{"compound": "gas-phase formation of BBrF2 and HBr from BBr2F and HF by protonolysis", "method": "CCSD(T)//ωB97X-D3(BJ)", "remark": "the same calculation in ωB97M-V missed its lab check on activation energies; its basis overbinds saddles with such heavy atoms, so the barrier is probably too low", "ΔH‡ (298 K, singlet path, vs. separated reactants) [kJ/mol]": 53.7}
{"compound": "gas-phase silylation reaction HfI4 + SiHCl3 → Hf(SiCl3)I3 + HI", "method": "PBE0-D3(BJ)//ωB97X-D3(BJ)", "remark": "not checked against measurements; the saddle lies below the separated products", "ΔH‡ (298 K, singlet path, vs. separated reactants) [kJ/mol]": 162.1}
{"compound": "the gas-phase oxidative addition Mo(CH2CHCHCH2)2 + SiH2Cl2 → Mo(CH2CHCHCH2)2(SiH2Cl)Cl", "method": "PW6B95-D3(BJ)//ωB97X-D3(BJ)", "remark": "the same calculation in ωB97M-V missed its lab check on activation energies; a lower saddle may exist", "ΔH‡ (298 K, triplet path, vs. separated reactants) [kJ/mol]": -12.9}
{"compound": "gas-phase proton-transfer ligand exchange between WO2Cl2 and CH3CH(CH3)OH forming WO2(CH3CH(CH3)O)Cl + HCl", "method": "r2SCAN-D4//ωB97X-D3(BJ)", "remark": "the same calculation in ωB97M-V missed its lab check on activation energies", "ΔH‡ (298 K, singlet path, vs. separated reactants) [kJ/mol]": -1.7}
{"compound": "ligand-exchange reaction CpNi(allyl) + SiH(CH3)3 → CpNiH + Si(CH2CHCH2)(CH3)3 in the gas phase", "method": "ωB97M-V//ωB97X-D3(BJ)", "remark": "not checked against measurements; part of the path wasn't followed, so the barrier may be higher", "ΔH‡ (298 K, singlet path, vs. separated reactants) [kJ/mol]": 99.7}
{"compound": "gas-phase silylation Cu(acac)2 + SiH2Cl2 → Cu(SiHCl2)(acac) + Hacac", "system": "Hacac: acetylacetone (enol), acac: acetylacetonate", "method": "PW6B95-D3(BJ)//ωB97X-D3(BJ)", "remark": "not checked against measurements", "ΔH‡ (298 K, doublet path, vs. separated reactants) [kJ/mol]": 133.9}
{"compound": "vapor-phase protonolysis of Ti(CH3CH(CH3)O)4 with HCOOH, yielding Ti(CH3CH(CH3)O)3(HCOO) + CH3CH(CH3)OH", "method": "r2SCAN-D4//ωB97X-D3(BJ)", "remark": "the same calculation in ωB97M-V missed its lab check on activation energies; the saddle lies below the separated products", "ΔH‡ (298 K, singlet path, vs. separated reactants) [kJ/mol]": -80.6}
{"compound": "gas-phase ligand-exchange reaction SiH2ClCH2CH3 + Zn(C2H5)2 → SiH2(CH2CH3)2 + Zn(C2H5)Cl", "method": "PW6B95-D3(BJ)//ωB97X-D3(BJ)", "remark": "not checked against measurements", "ΔH‡ (298 K, singlet path, vs. separated reactants) [kJ/mol]": 82.4}
{"compound": "the gas-phase protolysis GeCl3OCH3 + CH3OH → GeCl2(OCH3)2 + HCl", "method": "PBE0-D3(BJ)//ωB97X-D3(BJ)", "remark": "the same calculation in ωB97M-V missed its lab check on activation energies", "ΔH‡ (298 K, singlet path, vs. separated reactants) [kJ/mol]": 54.0}
{"compound": "gas-phase reaction Ru(acac)2(CO) + SiH3OH → RuH(OSiH3)(acac)2(CO)", "system": "second reactant: a molecular model of a lone silanol, in its smallest model; surface modeled: silica; acac: acetylacetonate", "method": "PBE0-D3(BJ)//ωB97X-D3(BJ)", "remark": "not checked against measurements", "ΔH‡ (298 K, singlet path, vs. separated reactants) [kJ/mol]": 116.7}
{"compound": "the gas-phase protolysis Al(C2H5)2(CH3O) + CH3OH → Al(C2H5)(CH3O)2 + C2H6", "method": "r2SCAN-D4//ωB97X-D3(BJ)", "remark": "the same calculation in ωB97M-V missed its lab check on activation energies", "ΔH‡ (298 K, singlet path, vs. separated reactants) [kJ/mol]": -36.9}
{"compound": "the gas-phase abstraction Si(OCH3)4 + CH3 → Si(OCH2)(OCH3)3 + CH4", "method": "ωB97M-V//ωB97X-D3(BJ)", "remark": "this method missed its lab check on activation energies", "ΔH‡ (298 K, doublet path, vs. separated reactants) [kJ/mol]": 43.5}